Calculated properties

Compound; Space group; Theory; Result
triclinic F12Np2Rb5; P-1, #2; r2SCAN+U; "mean Bader charge (Rb) 0.91 e; mean Bader charge (Np) 2.61 e; mean Bader charge (F) -0.81 e"
orthorhombic AgGa4Sr; Cmcm, #63; r2SCAN; "reflectance (450 nm) 70 %; reflectance (550 nm) 74 %; reflectance (633 nm) 73 %; reflectance (650 nm) 73 %"